Calculated properties

Q: What does DFT-r2SCAN give for YNiAl4(100) surface in Cmcm, no. 63 (YNiAl4-terminated, with YNiAl4 beneath)?
A: The perpendicular relaxation of the outermost nickel atoms away from the slab's central plane is -0.07 Å and the perpendicular relaxation of the outermost yttrium atoms away from the slab's central plane is 0.04 Å.

Q: What does DFT-r2SCAN give for the (101) surface of CaCo2P2 in I4/mmm (ending in P over Co)?
A: The perpendicular relaxation of the outermost phosphorus atoms away from the slab's central plane is 0.00 Å.

Task: estimate the DFT-r2SCAN result for the (010) surface of SrY2RhO6 in P21/c (ending in O over O, O and Y).
Answer: perpendicular relaxation of the outermost oxygen atoms away from the slab's central plane -0.67 Å

Q: What does DFT-r2SCAN give for the (211) surface of Nb3Bi in Pm-3n (ending in Nb over NbBi)?
A: The perpendicular relaxation of the outermost niobium atoms away from the slab's central plane is -0.35 Å.

Q: What does DFT-r2SCAN give for MgHfZn4(10-10) surface in P6/mmm, no. 191 (terminated by 2 Zn, with MgHf beneath)?
A: The perpendicular relaxation of the outermost zinc atoms away from the slab's central plane is 0.01 Å.

Q: What does r2SCAN+rVV10 give for the (110) surface of Ba5CrN5 in C2/m (ending in N over Ba and Ba)?
A: The perpendicular relaxation of the outermost nitrogen atoms away from the slab's central plane is -0.33 Å.

Task: estimate the DFT-r2SCAN result for Ba2Sn3O8(110) surface in C2/m, no. 12 (O-terminated, with O and Ba beneath).
Answer: perpendicular relaxation of the outermost oxygen atoms away from the slab's central plane -0.40 Å

Task: estimate the DFT-r2SCAN result for NaNdO2(001) surface in I41/amd, no. 141 (O-terminated, with NaNd beneath).
Answer: perpendicular relaxation of the outermost oxygen atoms away from the slab's central plane -0.24 Å

Q: What does DFT-r2SCAN give for Ca2(O2)F2(001) surface in C2/m, no. 12 (F-terminated, with Ca beneath)?
A: The perpendicular relaxation of the outermost fluorine atoms away from the slab's central plane is 0.01 Å.

Q: What does DFT-r2SCAN give for the (110) surface of Cu2Sc2O5 in Pna21 (ending in CuO over half a plane of Sc2O2 and ScO3)?
A: The perpendicular relaxation of the outermost copper atoms away from the slab's central plane is -0.35 Å and the perpendicular relaxation of the outermost oxygen atoms away from the slab's central plane is -0.12 Å.

Q: What does DFT-r2SCAN give for Mg2RhZn(100) surface in Cmcm, no. 63 (Mg-terminated, with RhZn beneath)?
A: The perpendicular relaxation of the outermost magnesium atoms away from the slab's central plane is -0.13 Å.

Q: What does DFT-r2SCAN give for β-WO3(110) surface in Pbcn, no. 60 (WO-terminated, with 2 O beneath)?
A: The perpendicular relaxation of the outermost tungsten atoms away from the slab's central plane is -1.14 Å and the perpendicular relaxation of the outermost oxygen atoms away from the slab's central plane is 0.49 Å.

Q: What does DFT-r2SCAN give for the (100) surface of TbRuB2 in Pnma (ending in Tb over 2 B)?
A: The perpendicular relaxation of the outermost terbium atoms away from the slab's central plane is -0.05 Å.

Task: estimate the DFT-r2SCAN result for the (100) surface of SnRuTe in P21/c (ending in Te over Ru).
Answer: perpendicular relaxation of the outermost tellurium atoms away from the slab's central plane 0.10 Å

Q: What does DFT-r2SCAN give for ZnInCrS4(121) surface in Imma, no. 74 (terminated by a half layer of S, with a half layer of Cr, a half layer of S and S beneath)?
A: The perpendicular relaxation of the outermost sulfur atoms away from the slab's central plane is -0.15 Å.

Q: What does r2SCAN+rVV10 give for Mg4TeSe2S(001) surface in P-4m2, no. 115 (terminated by a half layer of Te, with Mg beneath)?
A: The perpendicular relaxation of the outermost tellurium atoms away from the slab's central plane is 0.21 Å.

Task: estimate the r2SCAN+U result for the (10-4) surface of Mn3(PO4)2 in P21/c (ending in O over O).
Answer: perpendicular relaxation of the outermost oxygen atoms away from the slab's central plane -0.19 Å

Task: estimate the r2SCAN+rVV10 result for SrSn3Se4(201) surface in Cmmm, no. 65 (SrSn3Se4-terminated, with SrSn3Se4 beneath).
Answer: perpendicular relaxation of the outermost strontium atoms away from the slab's central plane -0.05 Å

Q: What does DFT-r2SCAN give for the (110) surface of Ta3Ge in I-4 (ending in Ta over Ta, Ta and Ge)?
A: The perpendicular relaxation of the outermost tantalum atoms away from the slab's central plane is -0.33 Å.

Q: What does DFT-r2SCAN give for FeGa2Se4(001) surface in P-42m, no. 111 (terminated by a half layer of Fe, with 2 Se beneath)?
A: The perpendicular relaxation of the outermost iron atoms away from the slab's central plane is -2.73 Å.

Q: What does DFT-r2SCAN give for SrAu2Al2(112) surface in P4/nmm, no. 129 (AuAl-terminated, with Sr2Au2Al2 beneath)?
A: The perpendicular relaxation of the outermost gold atoms away from the slab's central plane is -0.45 Å and the perpendicular relaxation of the outermost aluminum atoms away from the slab's central plane is -0.05 Å.

Task: estimate the DFT-r2SCAN result for LaSeF(0001) surface in P63/mmc, no. 194 (terminated by a half layer of Se, with LaF beneath).
Answer: perpendicular relaxation of the outermost selenium atoms away from the slab's central plane -0.25 Å

Task: estimate the r2SCAN+rVV10 result for Rb2S5(010) surface in P212121, no. 19 (terminated by a half layer of Rb2S2, with S, S, S, RbS, RbS, S, S, S and Rb2S2 beneath).
Answer: perpendicular relaxation of the outermost sulfur atoms away from the slab's central plane -0.12 Å and perpendicular relaxation of the outermost rubidium atoms away from the slab's central plane -0.13 Å

Task: estimate the DFT-r2SCAN result for Zr5CuBi3(10-10) surface in P63/mcm, no. 193 (Bi-terminated, with Zr beneath).
Answer: perpendicular relaxation of the outermost bismuth atoms away from the slab's central plane 0.18 Å

Q: What does r2SCAN+rVV10 give for the (11-2) surface of SbSe2 in C2/m (ending in SbSe2 over SbSe2)?
A: The perpendicular relaxation of the outermost antimony atoms away from the slab's central plane is -0.15 Å.

Task: estimate the DFT-r2SCAN result for the (021) surface of BaRuO4F in P-1 (ending in O over O, O, O and BaRuF).
Answer: perpendicular relaxation of the outermost oxygen atoms away from the slab's central plane 0.08 Å

Task: estimate the DFT-r2SCAN result for the (110) surface of ScRh2Al in Fm-3m (ending in ScRh2Al over ScRh2Al).
Answer: perpendicular relaxation of the outermost rhodium atoms away from the slab's central plane -0.13 Å, perpendicular relaxation of the outermost scandium atoms away from the slab's central plane 0.13 Å and perpendicular relaxation of the outermost aluminum atoms away from the slab's central plane -0.01 Å

Task: estimate the r2SCAN+rVV10 result for the (-111) surface of C4H14Br4N2Pb in P-1 (ending in Br over HBr, 4 H, H2Br, H, C, HBr, N and C2NH3).
Answer: perpendicular relaxation of the outermost bromine atoms away from the slab's central plane 0.00 Å

Task: estimate the DFT-r2SCAN result for pyrite-type PtN2(100) surface (N-terminated, with Pt beneath).
Answer: perpendicular relaxation of the outermost nitrogen atoms away from the slab's central plane -0.01 Å

Task: estimate the DFT-r2SCAN result for GdZnTl(10-10) surface in P63/mmc, no. 194 (ZnTl-terminated, with 2 Gd beneath).
Answer: perpendicular relaxation of the outermost zinc atoms away from the slab's central plane 0.07 Å and perpendicular relaxation of the outermost thallium atoms away from the slab's central plane 0.20 Å

Task: estimate the DFT-r2SCAN result for Hf5S8(20-1) surface in C2/m, no. 12 (terminated by a half layer of Hf, with 4 S beneath).
Answer: perpendicular relaxation of the outermost hafnium atoms away from the slab's central plane -0.44 Å

Q: What does DFT-r2SCAN give for the (110) surface of MgZr3N in Pm-3m (ending in half a plane of Zr over MgZrN)?
A: The perpendicular relaxation of the outermost zirconium atoms away from the slab's central plane is -0.13 Å.